Relaxed structures from a DFT study of interstitial H near the interface of pseudomorphic Al0.5Ga0.5N on GaN(0001)

They can include metastable forms and reference structures, such as a clean host or a free molecule. Learned potentials proposed many of the starting structures, and made any amorphous part.

A periodic cell (Al40Ga120HN160, charge +1), relaxed in r2SCAN:
321
Lattice="12.7344 0 0 0 11.0283 0 0 0 25.6158" pbc="T T T"
N 0.004 1.839 0.735
N 3.184 1.837 0.686
N 6.372 1.839 0.732
N 9.553 1.837 0.689
N 1.593 4.594 0.686
N 4.78 4.597 0.729
N 7.961 4.594 0.686
N 11.147 4.595 0.734
N 0.002 7.353 0.687
N 3.189 7.353 0.73
N 6.368 7.351 0.684
N 9.555 7.354 0.732
N 1.596 10.111 0.734
N 4.777 10.108 0.684
N 7.964 10.111 0.734
N 11.144 10.11 0.689
Ga 4.773 0.915 1.334
Ga 11.14 0.916 1.34
Ga 3.182 3.674 1.334
Ga 6.374 3.68 1.347
Ga 9.547 3.672 1.338
Ga 1.591 6.431 1.334
Ga 4.784 6.436 1.348
Ga 7.955 6.431 1.334
Ga 11.151 6.437 1.345
Ga 3.193 9.193 1.347
Ga 6.364 9.187 1.335
Ga 12.731 9.188 1.338
Ga 1.6 0.923 1.35
Ga 7.967 0.923 1.35
Ga 0.009 3.679 1.351
Ga 9.559 9.194 1.351
N 1.595 0.922 3.31
N 4.776 0.917 3.294
N 7.965 0.922 3.31
N 11.143 0.918 3.307
N 0.006 3.676 3.31
N 3.187 3.676 3.295
N 6.37 3.678 3.302
N 9.55 3.673 3.303
N 1.594 6.433 3.295
N 4.78 6.435 3.304
N 7.958 6.433 3.295
N 11.147 6.435 3.3
N -0.001 9.19 3.303
N 3.19 9.19 3.302
N 6.366 9.188 3.295
N 9.557 9.192 3.31
Ga 0.002 1.837 3.932
Ga 3.191 1.841 3.925
Ga 6.365 1.84 3.922
Ga 9.555 1.838 3.936
Ga 1.601 4.598 3.925
Ga 4.777 4.596 3.928
Ga 7.958 4.598 3.926
Ga 11.145 4.598 3.919
Ga 0.005 7.349 3.925
Ga 9.552 7.348 3.921
Ga 3.187 7.352 3.927
Ga 6.369 7.353 3.93
Ga 1.598 10.107 3.919
Ga 4.779 10.11 3.929
Ga 7.957 10.107 3.919
Ga 11.146 10.111 3.936
N 0.001 1.837 5.909
N 3.192 1.842 5.884
N 6.364 1.842 5.882
N 9.556 1.837 5.911
N 1.602 4.598 5.884
N 4.778 4.596 5.889
N 7.955 4.598 5.884
N 11.145 4.602 5.879
N 0.005 7.346 5.884
N 9.551 7.346 5.882
N 3.188 7.352 5.888
N 6.368 7.353 5.89
N 1.601 10.106 5.879
N 4.778 10.111 5.89
N 7.954 10.106 5.88
N 11.146 10.111 5.911
Ga 1.611 0.912 6.496
Ga 4.779 0.919 6.516
Ga 7.944 0.912 6.497
Ga 11.145 0.919 6.527
Ga 0.005 3.694 6.496
Ga 3.189 3.677 6.518
Ga 6.367 3.677 6.518
Ga 9.55 3.695 6.497
Ga 1.6 6.434 6.516
Ga 4.778 6.432 6.52
Ga 7.957 6.434 6.517
Ga 11.145 6.437 6.515
Ga 0.018 9.18 6.497
Ga 3.191 9.188 6.518
Ga 6.365 9.188 6.518
Ga 9.537 9.18 6.497
N 1.622 0.908 8.457
N 4.778 0.916 8.477
N 7.933 0.908 8.458
N 0.008 3.708 8.457
N 3.188 3.675 8.479
N 6.368 3.674 8.482
N 9.547 3.708 8.456
N 1.602 6.435 8.477
N 4.777 6.432 8.482
N 7.954 6.435 8.477
N 11.145 6.438 8.48
N 0.027 9.171 8.455
N 3.189 9.189 8.48
N 6.367 9.19 8.479
N 9.528 9.171 8.457
N 11.145 0.919 8.569
Ga 0.085 1.886 9.022
Ga 9.471 1.887 9.021
Ga 11.146 10.013 9.021
Ga 3.202 1.84 9.112
Ga 6.354 1.839 9.116
Ga 1.609 4.608 9.112
Ga 4.777 4.596 9.116
Ga 7.949 4.607 9.113
Ga 11.144 4.603 9.109
Ga 0.013 7.339 9.112
Ga 9.543 7.338 9.114
Ga 3.19 7.353 9.116
Ga 6.366 7.354 9.113
Ga 1.603 10.104 9.11
Ga 4.779 10.109 9.113
Ga 7.951 10.104 9.11
Ga 11.144 0.918 10.973
N 0.039 1.859 11.015
N 9.518 1.861 11.012
N 11.147 10.066 11.011
N 3.187 1.838 11.07
N 6.369 1.836 11.076
N 1.595 4.596 11.069
N 4.776 4.593 11.076
N 7.966 4.596 11.07
N 11.143 4.591 11.07
N 0.005 7.354 11.069
N 3.184 7.352 11.075
N 6.372 7.354 11.07
N 9.551 7.352 11.075
N 1.589 10.11 11.071
N 4.78 10.111 11.07
N 7.963 10.11 11.071
Ga 1.603 0.914 11.705
Ga 4.776 0.917 11.717
Ga 7.956 0.913 11.708
Ga 0.002 3.686 11.705
Ga 3.186 3.676 11.717
Ga 6.37 3.677 11.707
Ga 9.553 3.684 11.718
Ga 1.595 6.433 11.717
Ga 4.779 6.434 11.706
Ga 7.957 6.433 11.717
Ga 11.146 6.436 11.706
Ga 0.01 9.186 11.717
Ga 3.19 9.19 11.706
Ga 6.365 9.188 11.717
Ga 9.546 9.189 11.708
H 11.163 0.928 12.899
N 1.622 0.94 13.657
N 4.747 0.9 13.681
N 7.999 0.941 13.659
N 0.034 3.691 13.657
N 3.154 3.658 13.682
N 6.401 3.694 13.659
N 9.522 3.654 13.682
N 1.564 6.416 13.681
N 7.93 6.416 13.681
N 11.177 6.448 13.658
N 4.81 6.453 13.658
N 3.215 9.211 13.658
N 6.342 9.175 13.682
N 9.591 9.211 13.658
N 12.701 9.173 13.682
N 11.119 0.903 13.909
Al 3.192 1.839 14.27
Ga 6.365 1.841 14.283
Ga 0.06 1.871 14.344
Al 9.505 1.867 14.328
Al 1.599 4.6 14.27
Ga 4.779 4.598 14.282
Al 7.957 4.6 14.27
Ga 11.147 4.596 14.289
Al 0.005 7.346 14.27
Ga 9.552 7.347 14.284
Ga 3.189 7.354 14.282
Al 6.369 7.354 14.269
Ga 1.597 10.109 14.288
Al 4.779 10.109 14.269
Ga 7.963 10.11 14.288
Al 11.146 10.053 14.329
N 3.152 1.817 16.162
N 9.511 1.824 16.2
N 6.399 1.854 16.238
N 1.56 4.576 16.162
N 4.807 4.612 16.237
N 7.929 4.576 16.162
N 11.175 4.611 16.242
N 6.337 7.334 16.161
N 12.704 7.333 16.163
N 3.215 7.37 16.236
N 9.582 7.369 16.238
N 1.622 10.128 16.241
N 4.745 10.09 16.162
N 7.993 10.127 16.242
N 11.112 10.079 16.2
N 0.041 1.861 16.275
Al 1.607 0.919 16.827
Ga 4.769 0.913 16.815
Al 7.957 0.919 16.827
Ga 11.136 0.914 16.836
Al 0.009 3.688 16.827
Ga 3.178 3.671 16.814
Al 6.373 3.679 16.809
Ga 9.542 3.682 16.832
Ga 1.588 6.428 16.814
Al 4.782 6.436 16.807
Ga 7.95 6.429 16.815
Al 11.15 6.437 16.812
Ga 0.002 9.178 16.832
Al 3.192 9.192 16.809
Ga 6.359 9.184 16.814
Al 9.551 9.187 16.827
N 1.632 0.937 18.712
N 7.993 0.937 18.712
N 0.037 3.7 18.712
N 6.405 3.696 18.7
N 4.813 6.453 18.698
N 11.18 6.454 18.702
N 3.221 9.21 18.7
N 9.585 9.209 18.712
N 4.745 0.901 18.77
N 11.113 0.9 18.783
N 3.154 3.657 18.769
N 9.521 3.661 18.781
N 1.562 6.415 18.77
N 7.929 6.414 18.77
N 6.337 9.171 18.77
N 12.707 9.17 18.781
Al 3.184 1.836 19.347
Ga 6.374 1.844 19.349
Al 1.592 4.594 19.347
Ga 4.785 4.6 19.343
Al 7.954 4.594 19.347
Al -0.001 7.347 19.348
Al 6.364 7.349 19.342
Ga 3.195 7.357 19.343
Ga 9.56 7.354 19.35
Al 4.773 10.107 19.343
Ga 0.013 1.844 19.352
Al 9.546 1.836 19.35
Ga 11.153 4.603 19.353
Ga 1.605 10.112 19.352
Ga 7.965 10.112 19.353
Al 11.14 10.104 19.35
N 3.152 1.818 21.235
N 9.518 1.818 21.238
N 1.56 4.575 21.235
N 7.925 4.575 21.235
N 6.334 7.332 21.232
N 12.701 7.33 21.236
N 4.742 10.089 21.233
N 11.11 10.088 21.238
N 0.034 1.857 21.308
N 6.4 1.857 21.305
N 4.809 4.613 21.301
N 11.176 4.614 21.308
N 3.217 7.371 21.302
N 9.585 7.369 21.306
N 1.626 10.127 21.308
N 7.992 10.127 21.308
Al 1.6 0.922 21.877
Ga 4.769 0.914 21.874
Al 7.965 0.922 21.877
Ga 11.136 0.914 21.876
Al 0.008 3.679 21.877
Ga 3.178 3.672 21.874
Al 6.373 3.679 21.875
Ga 9.543 3.671 21.876
Ga 1.587 6.428 21.875
Al 4.782 6.436 21.872
Ga 7.951 6.428 21.874
Al 11.15 6.436 21.879
Al 3.191 9.193 21.875
Ga 6.36 9.184 21.874
Al 9.557 9.193 21.877
Ga 12.728 9.184 21.876
N 1.63 0.94 23.77
N 4.744 0.899 23.831
N 7.998 0.94 23.77
N 11.111 0.899 23.833
N 0.039 3.697 23.77
N 3.152 3.657 23.831
N 6.406 3.697 23.768
N 9.519 3.656 23.833
N 1.561 6.414 23.831
N 7.927 6.413 23.831
N 4.814 6.454 23.765
N 11.181 6.454 23.771
N 3.222 9.211 23.768
N 6.336 9.171 23.831
N 9.589 9.212 23.77
N 12.703 9.171 23.833
Ga 0.008 1.841 24.397
Al 3.184 1.837 24.404
Ga 6.375 1.841 24.395
Al 9.551 1.836 24.405
Al 1.592 4.594 24.404
Ga 4.783 4.599 24.394
Al 7.959 4.594 24.404
Ga 11.15 4.598 24.397
Al 0.001 7.351 24.404
Ga 3.192 7.355 24.394
Al 6.367 7.351 24.402
Ga 9.558 7.356 24.396
Ga 1.6 10.112 24.397
Al 4.776 10.108 24.403
Ga 7.967 10.113 24.397
Al 11.143 10.108 24.406

A periodic cell (Al40Ga120HN160, net moment 1 μB), relaxed in r2SCAN:
321
Lattice="12.7344 0 0 0 11.0283 0 0 0 25.6158" pbc="T T T"
N 0.001 1.839 0.725
N 3.181 1.837 0.68
N 6.368 1.839 0.725
N 9.549 1.837 0.679
N 1.59 4.594 0.679
N 4.777 4.596 0.725
N 7.957 4.595 0.679
N 11.144 4.596 0.725
N 3.185 7.353 0.725
N 6.365 7.351 0.678
N 9.552 7.353 0.725
N 12.732 7.351 0.679
N 1.593 10.111 0.726
N 4.773 10.108 0.679
N 7.96 10.11 0.725
N 11.14 10.108 0.679
Ga 1.597 0.922 1.35
Ga 4.769 0.916 1.337
Ga 7.964 0.922 1.349
Ga 11.136 0.916 1.337
Ga 0.005 3.679 1.349
Ga 3.178 3.673 1.337
Ga 6.372 3.68 1.349
Ga 9.545 3.673 1.337
Ga 1.586 6.43 1.337
Ga 4.781 6.436 1.349
Ga 7.953 6.43 1.337
Ga 11.147 6.436 1.349
Ga 3.188 9.193 1.349
Ga 6.361 9.187 1.337
Ga 9.555 9.193 1.349
Ga 12.728 9.187 1.337
N 1.593 0.918 3.302
N 4.773 0.917 3.293
N 7.96 0.918 3.3
N 11.14 0.917 3.293
N 0.001 3.676 3.301
N 3.181 3.674 3.293
N 6.369 3.676 3.3
N 9.548 3.674 3.293
N 1.589 6.43 3.293
N 4.777 6.433 3.3
N 7.957 6.431 3.293
N 11.143 6.433 3.3
N 3.185 9.189 3.301
N 6.365 9.187 3.292
N 9.552 9.19 3.3
N 12.732 9.187 3.294
Ga 3.184 1.837 3.933
Ga 6.367 1.836 3.928
Ga 9.55 1.837 3.932
Ga 12.733 1.836 3.929
Ga 1.592 4.594 3.932
Ga 4.775 4.593 3.929
Ga 7.959 4.594 3.933
Ga 11.14 4.593 3.929
Ga 0 7.35 3.932
Ga 3.182 7.349 3.928
Ga 9.549 7.35 3.929
Ga 6.368 7.351 3.933
Ga 1.59 10.107 3.929
Ga 4.777 10.108 3.931
Ga 7.957 10.107 3.929
Ga 11.142 10.108 3.931
N 3.184 1.835 5.891
N 6.367 1.836 5.886
N 9.549 1.836 5.888
N 12.733 1.835 5.889
N 1.591 4.592 5.888
N 4.775 4.592 5.886
N 7.958 4.593 5.889
N 11.14 4.592 5.887
N -0.001 7.347 5.888
N 3.183 7.346 5.886
N 6.367 7.349 5.889
N 9.549 7.349 5.887
N 1.591 10.105 5.889
N 4.776 10.106 5.886
N 7.958 10.106 5.886
N 11.14 10.106 5.887
Ga 1.591 0.915 6.517
Ga 4.778 0.915 6.515
Ga 7.957 0.915 6.52
Ga 11.139 0.915 6.516
Ga 3.184 3.676 6.517
Ga 6.367 3.673 6.52
Ga 9.549 3.673 6.52
Ga 12.732 3.675 6.517
Ga 1.591 6.43 6.52
Ga 4.776 6.429 6.52
Ga 7.958 6.43 6.521
Ga 11.139 6.429 6.52
Ga 3.186 9.184 6.514
Ga 6.368 9.187 6.52
Ga 9.548 9.186 6.52
Ga 12.73 9.184 6.514
N 1.591 0.912 8.487
N 4.78 0.913 8.474
N 7.958 0.914 8.481
N 11.137 0.913 8.475
N 3.184 3.676 8.477
N 6.367 3.672 8.481
N 9.549 3.672 8.479
N 12.732 3.674 8.48
N 1.591 6.427 8.48
N 4.777 6.428 8.481
N 7.958 6.429 8.479
N 11.139 6.427 8.482
N 3.189 9.18 8.476
N 6.368 9.186 8.479
N 9.548 9.185 8.481
N 12.727 9.18 8.474
Ga 3.196 1.838 9.089
Ga 6.368 1.834 9.111
Ga 9.548 1.836 9.108
Ga 12.723 1.836 9.093
Ga 1.592 4.591 9.109
Ga 4.777 4.591 9.11
Ga 7.959 4.593 9.11
Ga 11.137 4.59 9.111
Ga 3.184 7.342 9.109
Ga 6.369 7.349 9.109
Ga 9.547 7.347 9.112
Ga 12.732 7.343 9.106
Ga 1.59 10.086 9.079
Ga 4.779 10.105 9.105
Ga 7.957 10.105 9.112
Ga 11.139 10.104 9.104
N 3.191 1.832 11.059
N 6.364 1.834 11.076
N 9.551 1.836 11.071
N 12.728 1.826 11.068
N 1.592 4.587 11.076
N 4.774 4.589 11.077
N 7.96 4.593 11.072
N 11.137 4.587 11.078
N 3.181 7.341 11.077
N 6.368 7.35 11.07
N 9.546 7.346 11.076
N 12.733 7.342 11.07
N 1.587 10.067 11.056
N 4.777 10.107 11.07
N 7.954 10.105 11.076
N 11.14 10.106 11.069
Ga 1.597 0.871 11.547
Ga 4.78 0.913 11.706
Ga 7.959 0.915 11.697
Ga 11.132 0.911 11.7
Ga 3.188 3.674 11.703
Ga 6.371 3.674 11.701
Ga 9.543 3.671 11.711
Ga 12.727 3.673 11.692
Ga 1.588 6.426 11.709
Ga 4.78 6.43 11.697
Ga 7.955 6.428 11.711
Ga 11.137 6.428 11.697
Ga 3.195 9.178 11.685
Ga 6.367 9.184 11.71
Ga 9.546 9.185 11.699
Ga 12.718 9.174 11.693
H 1.569 2.064 13.26
N 1.634 1.09 13.608
N 4.768 0.898 13.685
N 7.989 0.933 13.657
N 11.084 0.892 13.682
N 0.031 3.681 13.666
N 3.157 3.654 13.69
N 6.4 3.697 13.661
N 9.518 3.658 13.686
N 1.558 6.418 13.685
N 7.926 6.416 13.684
N 4.805 6.461 13.657
N 11.172 6.456 13.657
N 3.21 9.233 13.651
N 6.334 9.171 13.683
N 9.578 9.206 13.658
N 12.7 9.187 13.675
Ga 6.388 1.845 14.28
Al 9.527 1.841 14.267
Al 3.294 1.863 14.321
Al 1.593 4.602 14.275
Ga 4.787 4.61 14.277
Al 7.958 4.6 14.265
Ga 11.134 4.608 14.277
Al 12.728 7.346 14.263
Ga 3.187 7.351 14.275
Al 6.37 7.355 14.264
Ga 9.546 7.353 14.276
Ga 1.585 10.029 14.291
Al 4.788 10.111 14.268
Ga 7.957 10.108 14.277
Al 11.123 10.105 14.268
Ga 12.595 1.864 14.354
N 3.162 1.824 16.181
N 9.516 1.822 16.163
N 6.399 1.86 16.24
N 1.558 4.581 16.166
N 4.805 4.62 16.238
N 7.925 4.579 16.161
N 11.172 4.618 16.237
N 6.333 7.337 16.16
N 12.701 7.344 16.157
N 3.211 7.381 16.233
N 9.579 7.373 16.237
N 4.744 10.096 16.161
N 7.987 10.13 16.238
N 11.105 10.095 16.162
N 1.62 10.151 16.215
N 0.017 1.86 16.264
Al 1.599 0.937 16.812
Ga 4.783 0.912 16.826
Al 7.962 0.924 16.807
Ga 11.113 0.909 16.832
Al 0.001 3.696 16.818
Ga 3.179 3.688 16.82
Al 6.373 3.685 16.805
Ga 9.54 3.677 16.81
Ga 1.583 6.438 16.809
Al 4.78 6.444 16.803
Ga 7.949 6.431 16.808
Al 11.144 6.442 16.803
Al 3.196 9.201 16.804
Ga 6.362 9.186 16.809
Al 9.549 9.193 16.805
Ga 12.715 9.192 16.812
N 1.626 0.945 18.696
N 7.994 0.943 18.698
N 0.035 3.702 18.702
N 6.401 3.701 18.696
N 4.808 6.46 18.694
N 11.178 6.459 18.694
N 3.215 9.219 18.691
N 9.585 9.214 18.696
N 4.745 0.904 18.774
N 11.107 0.903 18.777
N 3.151 3.663 18.771
N 9.518 3.661 18.767
N 1.559 6.42 18.765
N 7.926 6.418 18.765
N 6.333 9.175 18.766
N 12.703 9.178 18.763
Ga 0.006 1.848 19.344
Al 3.18 1.84 19.341
Ga 6.377 1.848 19.343
Al 9.542 1.841 19.343
Al 1.587 4.599 19.342
Ga 4.785 4.606 19.341
Al 7.953 4.597 19.338
Ga 11.147 4.606 19.342
Ga 3.19 7.362 19.338
Al 6.362 7.353 19.337
Ga 9.557 7.36 19.338
Al 12.729 7.353 19.337
Ga 1.599 10.119 19.343
Al 4.771 10.109 19.341
Ga 7.965 10.117 19.34
Al 11.135 10.108 19.343
N 3.147 1.82 21.228
N 9.514 1.821 21.23
N 1.556 4.579 21.228
N 7.923 4.577 21.226
N 6.331 7.334 21.225
N 12.698 7.335 21.225
N 4.738 10.091 21.227
N 11.106 10.09 21.228
N 0.031 1.859 21.298
N 6.398 1.859 21.299
N 4.806 4.617 21.297
N 11.173 4.617 21.297
N 3.214 7.375 21.295
N 9.581 7.373 21.296
N 1.622 10.131 21.297
N 7.989 10.13 21.297
Al 1.596 0.925 21.872
Ga 4.766 0.916 21.869
Al 7.962 0.924 21.871
Ga 11.132 0.916 21.87
Al 0.004 3.683 21.87
Ga 3.174 3.674 21.87
Al 6.371 3.682 21.87
Ga 9.54 3.675 21.87
Ga 1.582 6.432 21.869
Al 4.779 6.439 21.869
Ga 7.949 6.431 21.868
Al 11.146 6.439 21.869
Al 3.187 9.196 21.871
Ga 6.357 9.187 21.869
Al 9.554 9.195 21.87
Ga 12.724 9.187 21.871
N 1.627 0.942 23.761
N 4.74 0.901 23.823
N 7.994 0.941 23.761
N 11.108 0.901 23.823
N 0.035 3.699 23.76
N 3.149 3.658 23.823
N 6.403 3.699 23.76
N 9.516 3.658 23.823
N 1.557 6.415 23.823
N 7.924 6.415 23.822
N 4.811 6.456 23.759
N 11.178 6.456 23.759
N 3.219 9.213 23.76
N 6.332 9.172 23.823
N 9.586 9.213 23.76
N 12.7 9.172 23.823
Ga 0.004 1.843 24.394
Al 3.18 1.838 24.401
Ga 6.372 1.843 24.393
Al 9.547 1.838 24.401
Al 1.588 4.595 24.4
Ga 4.78 4.6 24.393
Al 7.955 4.595 24.401
Ga 11.147 4.6 24.393
Ga 3.188 7.357 24.394
Al 6.364 7.352 24.4
Ga 9.555 7.356 24.393
Al 12.731 7.352 24.401
Ga 1.597 10.114 24.395
Al 4.772 10.109 24.401
Ga 7.963 10.114 24.393
Al 11.139 10.109 24.401

A periodic cell (Al40Ga120HN160, charge -1), relaxed in r2SCAN:
321
Lattice="12.7344 0 0 0 11.0283 0 0 0 25.6158" pbc="T T T"
N 0 1.841 0.722
N 3.18 1.839 0.676
N 6.367 1.841 0.723
N 9.547 1.839 0.677
N 1.588 4.596 0.675
N 4.776 4.598 0.722
N 7.956 4.596 0.678
N 11.142 4.598 0.722
N 3.184 7.355 0.722
N 6.364 7.353 0.678
N 9.55 7.355 0.723
N 12.731 7.353 0.677
N 1.592 10.112 0.723
N 4.772 10.11 0.677
N 7.959 10.112 0.723
N 11.139 10.11 0.677
Ga 1.595 0.924 1.344
Ga 4.768 0.918 1.332
Ga 7.963 0.924 1.345
Ga 11.135 0.918 1.332
Ga 0.004 3.681 1.344
Ga 3.177 3.675 1.331
Ga 6.371 3.681 1.345
Ga 9.544 3.675 1.333
Ga 1.585 6.432 1.331
Ga 4.779 6.438 1.345
Ga 7.952 6.432 1.334
Ga 11.146 6.438 1.345
Ga 3.187 9.195 1.344
Ga 6.36 9.189 1.334
Ga 9.554 9.195 1.346
Ga 12.727 9.189 1.332
N 1.591 0.922 3.297
N 4.772 0.919 3.29
N 7.959 0.921 3.298
N 11.138 0.919 3.29
N -0.001 3.679 3.297
N 3.18 3.677 3.289
N 6.367 3.679 3.298
N 9.547 3.676 3.29
N 1.588 6.434 3.288
N 4.776 6.437 3.298
N 7.955 6.435 3.291
N 11.142 6.436 3.298
N 3.184 9.193 3.297
N 6.364 9.191 3.291
N 9.55 9.194 3.299
N 12.73 9.191 3.29
Ga 3.183 1.84 3.931
Ga 6.365 1.839 3.929
Ga 9.549 1.84 3.932
Ga 12.731 1.839 3.928
Ga 1.591 4.598 3.93
Ga 4.773 4.597 3.928
Ga 7.958 4.598 3.932
Ga 11.139 4.597 3.928
Ga -0.001 7.354 3.931
Ga 3.181 7.354 3.927
Ga 6.367 7.356 3.933
Ga 9.548 7.354 3.93
Ga 1.589 10.11 3.929
Ga 4.774 10.111 3.933
Ga 7.956 10.111 3.932
Ga 11.141 10.111 3.933
N 3.182 1.839 5.883
N 6.365 1.838 5.882
N 9.548 1.839 5.885
N 12.731 1.838 5.881
N 1.59 4.597 5.882
N 4.775 4.598 5.882
N 7.957 4.598 5.884
N 11.139 4.597 5.882
N 3.181 7.354 5.88
N 6.367 7.356 5.886
N 9.548 7.355 5.885
N 12.732 7.354 5.882
N 1.589 10.108 5.883
N 4.774 10.111 5.885
N 7.956 10.112 5.887
N 11.14 10.11 5.885
Ga 1.589 0.919 6.52
Ga 4.774 0.92 6.523
Ga 7.956 0.921 6.528
Ga 11.139 0.92 6.523
Ga 3.182 3.678 6.519
Ga 6.366 3.676 6.521
Ga 9.548 3.677 6.522
Ga 12.731 3.677 6.52
Ga 1.59 6.436 6.521
Ga 4.773 6.437 6.521
Ga 7.957 6.436 6.525
Ga 11.14 6.436 6.522
Ga 3.183 9.19 6.524
Ga 6.365 9.194 6.528
Ga 9.548 9.193 6.528
Ga 12.731 9.19 6.524
N 1.588 0.916 8.47
N 4.774 0.919 8.472
N 7.955 0.922 8.483
N 11.137 0.918 8.473
N 3.184 3.679 8.467
N 6.369 3.674 8.472
N 9.545 3.675 8.471
N 12.729 3.677 8.469
N 1.59 6.436 8.469
N 4.774 6.44 8.472
N 7.957 6.436 8.477
N 11.139 6.439 8.474
N 3.185 9.188 8.476
N 6.364 9.196 8.48
N 9.547 9.194 8.482
N 12.728 9.187 8.473
Ga 3.182 1.839 9.109
Ga 6.36 1.838 9.126
Ga 9.551 1.839 9.122
Ga 12.729 1.837 9.111
Ga 1.591 4.597 9.107
Ga 4.779 4.6 9.103
Ga 7.958 4.597 9.116
Ga 11.134 4.598 9.107
Ga 0.001 7.35 9.121
Ga 3.178 7.349 9.124
Ga 6.365 7.358 9.118
Ga 9.548 7.355 9.121
Ga 1.588 10.102 9.109
Ga 4.771 10.114 9.124
Ga 7.955 10.113 9.124
Ga 11.143 10.112 9.122
N 3.179 1.841 11.049
N 1.592 4.591 11.047
N 4.792 4.607 11.044
N 11.123 4.603 11.05
N 6.354 1.837 11.08
N 9.553 1.84 11.073
N 12.728 1.835 11.056
N 7.96 4.602 11.066
N 0.004 7.343 11.072
N 3.175 7.341 11.077
N 6.369 7.364 11.069
N 9.545 7.358 11.075
N 1.586 10.087 11.052
N 4.769 10.117 11.076
N 7.954 10.114 11.078
N 11.146 10.113 11.073
Ga 1.589 0.903 11.681
Ga 4.749 0.93 11.746
Ga 7.955 0.927 11.713
Ga 11.15 0.924 11.739
Ga 3.199 3.687 11.684
Ga 6.368 3.681 11.705
Ga 9.547 3.678 11.716
Ga 12.721 3.683 11.679
Ga 1.588 6.407 11.745
Ga 4.778 6.436 11.705
Ga 7.954 6.438 11.717
Ga 11.14 6.434 11.706
Ga 3.179 9.183 11.71
Ga 6.359 9.2 11.722
Ga 9.551 9.199 11.71
Ga 12.732 9.179 11.719
N 1.614 0.849 13.595
N 3.248 3.714 13.601
N 12.688 3.73 13.594
N 4.697 0.926 13.704
N 7.982 0.948 13.663
N 11.126 0.91 13.695
N 6.417 3.698 13.654
N 9.505 3.661 13.679
N 1.558 6.36 13.704
N 7.926 6.425 13.683
N 4.822 6.47 13.654
N 11.158 6.461 13.657
N 12.695 9.144 13.682
N 3.217 9.182 13.661
N 6.331 9.191 13.686
N 9.579 9.22 13.661
Ga 6.337 1.842 14.274
Al 9.56 1.839 14.263
Ga 0.093 1.891 14.299
Al 3.049 1.924 14.306
Al 1.599 4.436 14.306
Ga 4.802 4.613 14.259
Al 7.96 4.599 14.263
Ga 11.125 4.604 14.263
Al 0.007 7.322 14.266
Ga 3.171 7.322 14.275
Al 6.367 7.37 14.263
Ga 9.55 7.366 14.275
Ga 1.59 10.082 14.263
Al 4.754 10.129 14.266
Ga 7.957 10.124 14.276
Al 11.151 10.12 14.263
H 1.625 2.777 14.889
N 3.188 1.798 16.222
N 9.511 1.821 16.163
N 6.402 1.859 16.239
N 1.558 4.621 16.222
N 4.806 4.615 16.232
N 7.926 4.579 16.162
N 11.172 4.614 16.234
N 6.336 7.335 16.162
N 12.697 7.34 16.166
N 3.217 7.377 16.241
N 9.578 7.37 16.238
N 1.62 10.129 16.234
N 4.747 10.088 16.166
N 7.988 10.129 16.239
N 11.103 10.087 16.163
N 12.731 1.838 16.283
Al 1.595 0.928 16.808
Ga 4.782 0.909 16.815
Al 7.962 0.927 16.796
Ga 11.123 0.91 16.809
Al 0.009 3.677 16.808
Ga 3.169 3.67 16.811
Al 6.368 3.68 16.795
Ga 9.545 3.672 16.799
Ga 1.584 6.448 16.815
Al 4.777 6.436 16.796
Ga 7.95 6.429 16.8
Al 11.148 6.436 16.797
Al 3.188 9.198 16.796
Ga 6.358 9.186 16.801
Al 9.553 9.193 16.798
Ga 12.724 9.191 16.798
N 1.625 0.938 18.709
N 7.993 0.941 18.697
N 0.03 3.699 18.709
N 6.402 3.698 18.696
N 4.81 6.456 18.696
N 11.176 6.456 18.697
N 3.219 9.215 18.697
N 9.583 9.21 18.697
N 4.754 0.897 18.784
N 11.099 0.897 18.779
N 3.154 3.662 18.78
N 9.517 3.659 18.767
N 1.559 6.43 18.785
N 7.926 6.415 18.766
N 6.336 9.171 18.767
N 12.699 9.176 18.767
Ga 0.002 1.841 19.328
Al 3.183 1.835 19.328
Ga 6.376 1.844 19.334
Al 9.543 1.837 19.333
Al 1.587 4.6 19.328
Ga 4.782 4.602 19.332
Al 7.953 4.593 19.329
Ga 11.147 4.601 19.332
Ga 3.192 7.363 19.333
Al 6.362 7.35 19.329
Ga 9.557 7.357 19.329
Al 12.728 7.356 19.334
Ga 1.597 10.114 19.332
Al 4.773 10.107 19.335
Ga 7.965 10.116 19.329
Al 11.135 10.107 19.333
N 3.148 1.818 21.227
N 9.512 1.821 21.229
N 1.555 4.577 21.227
N 7.922 4.577 21.225
N 6.331 7.333 21.226
N 12.694 7.335 21.23
N 4.739 10.088 21.231
N 11.104 10.089 21.229
N 0.028 1.857 21.298
N 6.399 1.86 21.301
N 4.808 4.616 21.299
N 11.17 4.616 21.299
N 3.216 7.373 21.3
N 9.58 7.372 21.296
N 1.622 10.127 21.299
N 7.989 10.13 21.297
Al 1.594 0.923 21.86
Ga 4.766 0.916 21.858
Al 7.962 0.923 21.864
Ga 11.132 0.916 21.859
Al 0.003 3.68 21.859
Ga 3.174 3.673 21.857
Al 6.371 3.681 21.863
Ga 9.54 3.674 21.861
Ga 1.582 6.431 21.858
Al 4.779 6.438 21.863
Ga 7.949 6.429 21.86
Al 11.144 6.438 21.863
Al 3.187 9.194 21.865
Ga 6.358 9.186 21.861
Al 9.553 9.194 21.863
Ga 12.724 9.187 21.862
N 1.626 0.942 23.758
N 4.74 0.901 23.822
N 7.994 0.941 23.76
N 11.106 0.901 23.822
N 0.034 3.699 23.758
N 3.148 3.658 23.82
N 6.402 3.699 23.76
N 9.514 3.658 23.823
N 1.556 6.416 23.821
N 7.923 6.415 23.822
N 4.811 6.456 23.76
N 11.176 6.456 23.76
N 3.218 9.213 23.761
N 6.332 9.172 23.823
N 9.585 9.213 23.759
N 12.698 9.173 23.823
Ga 0.003 1.843 24.384
Al 3.179 1.839 24.392
Ga 6.37 1.843 24.386
Al 9.547 1.838 24.394
Al 1.588 4.596 24.392
Ga 4.779 4.6 24.385
Al 7.955 4.596 24.395
Ga 11.146 4.6 24.385
Ga 3.187 7.357 24.386
Al 6.363 7.352 24.395
Ga 9.554 7.357 24.387
Al 12.73 7.353 24.394
Ga 1.595 10.115 24.386
Al 4.772 10.11 24.394
Ga 7.962 10.114 24.387
Al 11.138 10.11 24.394
